DFT results

PBEsol predicts that LaYPdZn (#216) has a density of 7.228 g/cm³, a mean distance to the nearest neighbour of 3.101 Å, a lattice constant a of 7.161 Å and a mean distance from the Pd site to its 8 nearest neighbours of 3.101 Å.
HSE06 gives Cs2AgCl (#123) a density of 4.125 g/cm³, a mean distance to the nearest neighbour of 3.712 Å, a lattice constant a of 4.293 Å, a lattice constant c of 8.936 Å and a mean distance from the Cl site to its 8 nearest neighbours of 3.652 Å.
r²SCAN+D3(BJ) predicts that ZrTa3Si4Te4 (#107) has a density of 8.197 g/cm³, a mean distance to the nearest neighbour of 2.680 Å, a lattice constant a of 5.020 Å, a lattice constant c of 20.21 Å, a mean distance from Ta to its 8 nearest neighbours of 2.768 Å and a mean distance from Zr to its 8 nearest neighbours of 2.807 Å.
r2SCAN predicts that InGeSbTe3 (P3m1) has a density of 6.285 g/cm³, a mean distance to the nearest neighbour of 3.049 Å, a lattice constant a of 4.371 Å, a lattice constant c of 11.05 Å and a mean distance from the Sb site to its 6 nearest neighbours of 3.103 Å.
r2SCAN predicts that Al4PAs3 (#115) has a density of 3.389 g/cm³, a mean distance to the nearest neighbour of 2.430 Å, a lattice constant a of 3.981 Å, a lattice constant c of 11.24 Å and a mean distance from the Al site to its 4 nearest neighbours of 2.437 Å.
HSE06 gives In4SOTe4 (Imm2) a density of 4.165 g/cm³, a mean distance to the nearest neighbour of 2.452 Å, a lattice constant a of 7.611 Å, a lattice constant b of 7.893 Å, a lattice constant c of 13.51 Å and a mean distance from S to its 2 nearest neighbours of 2.418 Å.
r2SCAN predicts that copper(II) metasilicate (#148) has a density of 5.241 g/cm³, a mean distance to the nearest neighbour of 1.809 Å, a lattice constant a of 4.718 Å, a lattice constant c of 13.77 Å and a mean distance from the Cu site to its 3 nearest neighbours of 1.998 Å.
r2SCAN gives BaNiRuGe2 (#22) a density of 7.060 g/cm³, a mean distance to the nearest neighbour of 2.598 Å and a mean distance from Ba to its 16 nearest neighbours of 3.600 Å.